Computed values

With r²SCAN molecular dynamics, we obtain for one impact of a neutral 25 eV Ar atom on α-cristobalite SiO2(101) with 4.9 single silanols per nm², after adding 2.5 HCl per nm² (incident along the normal, on a line that passes 1.64 Å from O 0.3 Å below the top and 1.97 Å from H at the top, slab at 0 K) (remark: not checked against measurements; a longer run might end differently; one trajectory, not a mean) a number of the slab's bonds left broken (between the atoms that remain, after relaxing) of 1 and a number of new bonds in the slab (between the atoms that remain, after relaxing) of 2.
Calculations on one impact of a neutral 50 eV Ar atom on GaN(0001) with three Cl for every four top Ga atoms (incident along the normal, on a line that passes 1.65 Å from Cl 1.8 Å above the top and 1.91 Å from Cl 1.8 Å above the top, slab at 0 K) with r²SCAN molecular dynamics (remark: not checked against measurements; a longer run might end differently; one trajectory, not a mean) yield a number of the slab's bonds left broken (between the atoms that remain, after relaxing) of 7 and a number of new bonds in the slab (between the atoms that remain, after relaxing) of 3.
Calculations on one impact of a neutral 25 eV Ar atom on bare Si(100)-p(2×2) surface with asymmetric dimers (incident at 75° from the normal, on a line that passes 0.90 Å from Si at the top and 1.96 Å from Si 0.7 Å below the top, slab at 0 K) with r²SCAN molecular dynamics (remark: not checked against measurements; one trajectory, not a mean) yield a number of the slab's bonds left broken (between the atoms that remain, after relaxing) of 0.00.
Calculations on one impact of a neutral 25 eV Kr atom on (100)-oriented Si0.5Ge0.5 (2×1 surface reconstruction, termination of 1 Cl/dimer atom) (impinging normally, impact parameters 0.53 Å (Cl, 2.0 Å above the top) and 1.22 Å (Ge, at the top), slab 0 K) with PBEsol molecular dynamics (remark: not checked against measurements; one trajectory, not a mean) yield a number of the slab's bonds left broken (between the atoms that remain, after relaxing) of 6 and a number of new bonds in the slab (between the atoms that remain, after relaxing) of 11.
With r²SCAN molecular dynamics, we obtain for one impact of a neutral 50 eV Ar atom on bare Cu(111) (incident along the normal, on a line that passes 1.39 Å from Cu at the top and 1.43 Å from Cu at the top, slab at 0 K) (remark: not checked against measurements; a longer run might end differently; one trajectory, not a mean) a number of the slab's bonds left broken (between the atoms that remain, after relaxing) of 11 and a number of new bonds in the slab (between the atoms that remain, after relaxing) of 3.
With r²SCAN molecular dynamics, we obtain for one impact of a neutral 50 eV Ar atom on clean W(110) (perpendicular incidence, impact site 0.1 Å from the centre of the largest hollow among the top atoms, path missing one top W by 1.57 Å and another top W by 1.73 Å, slab temperature 0 K) (remark: not checked against measurements; one trajectory, not a mean) a number of the slab's bonds left broken of 0.00.